Simulation summary

* rhombohedral Mn₃PtO₈ (R3̄m): r2SCAN+U+rVV10 shifted to the HSE06 gap zero-frequency electronic refractive index 2.54, electronic part of the relative permittivity (ε_el) 6.46, index of refraction at 589 nm 2.73, long-wavelength Δn 0.563, 589 nm birefringence 0.654, energy at which direct absorption first reaches 1 per micrometre 2.62 eV
* orthorhombic Hg₂PdF₄ (Immm): r2SCAN+rVV10 shifted to the HSE06 gap zero-frequency electronic refractive index 1.99, electronic part of the relative permittivity (ε_el) 3.97, index of refraction at 589 nm 2.09, long-wavelength Δn 0.445, 589 nm birefringence 0.573, Abbe number (ν_d) 11